At the LC-ωPBE-D3(BJ)/SMD//B3LYP-D4 level, the aqueous oxidation of the Si-H bond of SiH2(NH2)-H (a cluster model of hydrogen-rich nitride or polysilazane) by peracetic acid (3 additional explicit water molecules, 1 M etchant, stepwise oxidation) (remark: this method missed its lab check; probably overstates the barrier, as another protonated group would leave first) shows a Gibbs energy of activation at 25 °C taken as the largest increase from the reactants or any preceding minimum of 82.8 kJ/mol and a base-10 logarithm of the per-bond Eyring rate in s⁻¹ at 25 °C and an etchant concentration of 1 mol L⁻¹ of -1.7.